First-principles data

the sublimation 1/2 Zn2(C11H17)2(s) → ZnC11H17(g) (C11H17 has SMILES CCc1c(C)c(C)[c-](C)c1C), molecular crystal, space group P-1, 2 formula units per primitive cell
functional: rev-vdW-DF2
remark: this method missed its lab check on differences between like compounds; this functional's sublimation energies depend on the pseudopotentials
E_sub (no ZPE or thermal corrections): 217.1 kJ/mol
approximate solid-to-gas enthalpy change at 298 K (static energy change − 2RT): 212.2 kJ/mol

solid Hf(C16H36N4P2)(Me)2 (C16H36N4P2 has SMILES CC(C)(C)[N-]P1N(C(C)(C)C)P([N-]C(C)(C)C)N1C(C)(C)C), molecular crystal, space group P212121, 4 formula units per primitive cell, an ordered model of a disordered crystal
functional: PBE0-D4//rev-vdW-DF2
remark: the same calculation in rev-vdW-DF2 missed its lab check on differences between like compounds
E_sub (no ZPE or thermal corrections): 105.9 kJ/mol
approximate solid-to-gas enthalpy change at 298 K (static energy change − 2RT): 100.9 kJ/mol
static sublimation energy (D4 dispersion term only): 122.4 kJ/mol

solid W(C16H20)(Me)2 (C16H20 has SMILES CC(C)(c1ccc[cH-]1)C(C)(C)c1ccc[cH-]1), P21/c molecular crystal with 4 formula units in the primitive unit cell
functional: r²SCAN-D4//rev-vdW-DF2
remark: the same calculation in rev-vdW-DF2 missed its lab check on differences between like compounds
E_sub (no ZPE or thermal corrections): 105.3 kJ/mol
approximate solid-to-gas enthalpy change at 298 K (static energy change − 2RT): 100.3 kJ/mol
static sublimation energy (D4 dispersion term only): 72.2 kJ/mol

sublimation Rh2(C5HF6N2)4(MeCN)2(s) → Rh2(C5HF6N2)4(MeCN)2(g) (C5HF6N2 has SMILES FC(F)(F)c1cc(C(F)(F)F)[n-]n1), crystalline molecular solid, P1̄ symmetry, primitive-cell Z = 1
functional: rev-vdW-DF2
remark: this method missed its lab check on differences between like compounds; this functional's sublimation energies depend on the pseudopotentials
E_sub (no ZPE or thermal corrections): 160.8 kJ/mol
approximate solid-to-gas enthalpy change at 298 K (static energy change − 2RT): 155.8 kJ/mol
energy cost of breaking up the lattice into free molecules without geometry relaxation: 168.8 kJ/mol
ΔE_relax (isolated molecule, crystal geometry → optimized geometry): -8.0 kJ/mol

Mn(C₅H₅)(CO)₃(s), P21/c molecular crystal with 4 formula units in the primitive unit cell
functional: rev-vdW-DF2
remark: this method missed its lab check on differences between like compounds; this functional's sublimation energies depend on the pseudopotentials
E_sub (no ZPE or thermal corrections): 83.2 kJ/mol
enthalpy of sublimation at 298 K: 76.7 kJ/mol
energy cost of breaking up the lattice into free molecules without geometry relaxation: 83.7 kJ/mol
ΔE_relax (isolated molecule, crystal geometry → optimized geometry): -0.5 kJ/mol

the sublimation Al2(C5H9O2)2(Et)4(s) → Al2(C5H9O2)2(Et)4(g) (C5H9O2 has SMILES [O-]CC1CCCO1), molecular crystal, space group P21/c, 4 formula units per primitive cell
functional: PBE0-D4//rev-vdW-DF2
remark: the same calculation in rev-vdW-DF2 missed its lab check on differences between like compounds
E_sub (no ZPE or thermal corrections): 128.1 kJ/mol
approximate solid-to-gas enthalpy change at 298 K (static energy change − 2RT): 123.2 kJ/mol
static sublimation energy (D4 dispersion term only): 131.1 kJ/mol

solid Ga2(C11H19N2)(OMe)(Me)4 (C11H19N2 has SMILES CC(C)(C)c1cc(C(C)(C)C)[n-]n1), P21/c molecular crystal with 4 formula units in the primitive unit cell
functional: r²SCAN-D4//rev-vdW-DF2
remark: the same calculation in rev-vdW-DF2 missed its lab check on differences between like compounds
E_sub (no ZPE or thermal corrections): 118.5 kJ/mol
approximate solid-to-gas enthalpy change at 298 K (static energy change − 2RT): 113.5 kJ/mol
static sublimation energy (D4 dispersion term only): 84.7 kJ/mol

vaporization of solid Ga₂I₆ to Ga₂I₆(g), P21/c molecular crystal with 2 formula units in the primitive unit cell
functional: r²SCAN+rVV10//rev-vdW-DF2
remark: the same calculation in rev-vdW-DF2 missed its lab check on differences between like compounds
E_sub (no ZPE or thermal corrections): 118.1 kJ/mol
enthalpy of sublimation at 298 K: 113.1 kJ/mol

solid Ho(C5H5)3, molecules joined by long bonds, space group P21/c, 8 formula units per primitive cell
functional: r²SCAN-D4//rev-vdW-DF2
remark: the same calculation in rev-vdW-DF2 missed its lab check on differences between like compounds
E_sub (no ZPE or thermal corrections): 115.7 kJ/mol
approximate solid-to-gas enthalpy change at 298 K (static energy change − 2RT): 110.8 kJ/mol
static sublimation energy (D4 dispersion term only): 64.7 kJ/mol

sublimation 1/2 Ga2(tBu-dad)2H2(s) → GaC10H21N2(g), molecular solid, space group P21/c, 2 f.u. per primitive cell, ordered approximation to the disordered crystal
functional: r²SCAN-D4//rev-vdW-DF2
remark: the same calculation in rev-vdW-DF2 missed its lab check on differences between like compounds
E_sub (no ZPE or thermal corrections): 123.7 kJ/mol
approximate solid-to-gas enthalpy change at 298 K (static energy change − 2RT): 118.8 kJ/mol

solid Hf(C8H14NO2)2(OiPr)2 (C8H14NO2 has SMILES CCN(CC)C(=O)C=C(C)[O-]), molecular solid, P21/c, 4 f.u. per primitive cell, assumed isostructural with the zirconium analogue
functional: r²SCAN-D4//rev-vdW-DF2
remark: the same calculation in rev-vdW-DF2 missed its lab check on differences between like compounds
E_sub (no ZPE or thermal corrections): 163.0 kJ/mol
approximate solid-to-gas enthalpy change at 298 K (static energy change − 2RT): 158.1 kJ/mol
static sublimation energy (D4 dispersion term only): 95.3 kJ/mol

solid Cu(C5H2F7N2)2 (C5H2F7N2 has SMILES N=C(C(F)=C([NH-])C(F)(F)F)C(F)(F)F), P21/c molecular crystal with 2 formula units in the primitive unit cell
functional: r²SCAN-D4//rev-vdW-DF2
remark: the same calculation in rev-vdW-DF2 missed its lab check on differences between like compounds
E_sub (no ZPE or thermal corrections): 132.4 kJ/mol
enthalpy of sublimation at 298 K: 128.1 kJ/mol
static sublimation energy (D4 dispersion term only): 73.0 kJ/mol

solid Co(C8H7F3NO2)2 (C8H7F3NO2 has SMILES Cc1nc(C=C([O-])C(F)(F)F)oc1C), molecular crystal, space group P21/c, 4 formula units per primitive cell
functional: r²SCAN+rVV10//rev-vdW-DF2
remark: the same calculation in rev-vdW-DF2 missed its lab check on differences between like compounds
E_sub (no ZPE or thermal corrections): 156.2 kJ/mol
approximate solid-to-gas enthalpy change at 298 K (static energy change − 2RT): 151.2 kJ/mol

solid Al2(C8H5F3NO)2(OtBu)4 (C8H5F3NO has SMILES [O-]C(=Cc1ccccn1)C(F)(F)F), P21/c molecular crystal with 4 formula units in the primitive unit cell
functional: PBE0-D4//rev-vdW-DF2
remark: the same calculation in rev-vdW-DF2 missed its lab check on differences between like compounds
E_sub (no ZPE or thermal corrections): 139.4 kJ/mol
approximate solid-to-gas enthalpy change at 298 K (static energy change − 2RT): 134.4 kJ/mol
static sublimation energy (D4 dispersion term only): 156.4 kJ/mol

sublimation 1/2 Zn2(S2CNEt2)4(s) → ZnC10H20N2S4(g), P21/c molecular crystal with 2 formula units in the primitive unit cell
functional: rev-vdW-DF2
remark: this method missed its lab check on differences between like compounds; this functional's sublimation energies depend on the pseudopotentials
E_sub (no ZPE or thermal corrections): 159.6 kJ/mol
enthalpy of sublimation at 298 K: 155.9 kJ/mol

the sublimation Zn2(C8H18NO)2(Et)2(s) → Zn2(C8H18NO)2(Et)2(g) (C8H18NO has SMILES CC(CC(C)(C)[O-])N(C)C), molecular crystal, space group P-1, 1 formula unit per primitive cell
functional: r²SCAN+rVV10//rev-vdW-DF2
remark: the same calculation in rev-vdW-DF2 missed its lab check on differences between like compounds
E_sub (no ZPE or thermal corrections): 146.8 kJ/mol
enthalpy of sublimation at 298 K: 143.3 kJ/mol